{"compound": "intermetallic Pt2CuHg", "space_group": "Fm-3m, no. 225", "method": "DFT-PBEsol", "formation enthalpy [eV per atom]": 0.03}
{"compound": "nickelous oxide", "system": "2D form, on the lattice of SnO", "method": "DFT-PBEsol", "average nearest-neighbor distance ⟨d_NN⟩ [angstrom]": 1.781, "thickness excluding van der Waals radii [angstrom]": 1.539, "average of the 3 shortest interatomic distances from the Ni site [angstrom]": 1.798}